First-principles data

Li2CN2 (space group I4/mmm), +1% uniaxial strain along [001] / PET-OMAD-S (machine-learned potential) / E(ε) − E(0) 0.352 meV/atom / uniaxial tensile stress (negative in compression) 0.989 GPa
hcp Mg, under biaxial strain of -1.5% in the (0001) plane / PET-OMAD-S (machine-learned potential) / E(ε) − E(0) 2.555 meV/atom / mean in-plane normal stress in the tension-positive convention -1.274 GPa
AlBN2 (space group R3m), uniaxially strained by -0.5% along [0001] / DFT (PBEsol) / E(ε) − E(0) 0.439 meV/atom / uniaxial tensile stress (negative in compression) -3.220 GPa
In2GaN3 (space group P-3m1), biaxially strained by +3% in the (0001) plane, cell otherwise fixed / GFN1-xTB (tight binding) / E(ε) − E(0) 19.23 meV/atom / mean in-plane normal stress in the tension-positive convention 7.290 GPa
AlBAs2 (space group R3m), -0.8% biaxial strain in the (0001) plane / PBEsol+D3(BJ) / E(ε) − E(0) 1.549 meV/atom / mean in-plane normal stress in the tension-positive convention -1.625 GPa
zinc-blende CdTe, under biaxial strain of +1.5% in the (001) plane / PET-OMat-S (machine-learned potential) / E(ε) − E(0) 1.763 meV/atom / mean in-plane normal stress in the tension-positive convention 0.541 GPa
zinc-blende BeS (space group F-43m), -1.5% uniaxial strain along [111] / MS2 / E(ε) − E(0) 2.211 meV/atom / uniaxial tensile stress (negative in compression) -3.239 GPa
GeSSe (space group P3m1), uniaxially strained by -0.5% along [0001] / r²SCAN+D3(BJ) / E(ε) − E(0) 0.107 meV/atom / uniaxial tensile stress (negative in compression) -0.151 GPa